DFT results

trigonal ThIrGa (P31m), substitutional Ag impurity at the Ir site (next to 3 Ga and 6 Th), 1 in every 9 substituted / PET-OMat-S (machine-learned potential) / energy of substitution: 1.85 eV